* amorphous-phase InGaZnO4, Zn atom (bonded to 4 O; to 5 O without the defect; 2.56 Å from the defect) at an O vacancy holding one H (charge -1; as H on metal; the missing O was bonded to 1 In and 3 Zn; nearest metals Zn at 1.7 Å, Zn at 1.9 Å, Zn at 2.6 Å, In at 3.1 Å and Ga at 3.3 Å): HSE06 on r2SCAN geometries (remark: such values missed their lab check; a learned potential made the glass; metals trap two of the electrons, and in HSE06 such forms are almost never as stable as charge +1; the sign means little, as η is near 1) quadrupole coupling C_Q of ⁶⁷Zn -25.0 MHz